PBEsol+SOC predicts that UHg2 (space group P6/mmm) has an electronic density of states near the Fermi level (within about 0.2 eV) of 1.598 states/eV per atom, a largest atomic spin magnetic moment of 2.682 μ_B and a largest single-atom μ$_{orb}$ (magnitude) of 1.959 μ_B. rev-vdW-DF2 gives MoRu3Ni2 (space group Amm2) (+2% uniaxial strain along [100], other dimensions held) an electronic density of states near the Fermi level (within about 0.2 eV) of 1.098 states/eV per atom, a strain energy of 7.994 meV atom⁻¹ and a stress along the uniaxial loading direction (positive for tension) of 9.524 GPa. OFR2 gives WAu3 (space group Pmmn) (+1.5% uniaxial strain along [010]) an electronic density of states near the Fermi level (within about 0.2 eV) of 1.068 states/eV per atom, a strain energy of 1.224 meV atom⁻¹ and a stress along the uniaxial loading direction (positive for tension) of 1.622 GPa. mBEEF predicts that monoclinic Pt$_{5}$Ni$_{4}$ (space group C2/m, monoclinic) has an electronic density of states near the Fermi level (within about 0.2 eV) of 1.033 states/eV per atom, a spin polarisation in the vicinity of the Fermi level of -51.64 % and a largest atomic spin magnetic moment of 0.977 μ_B.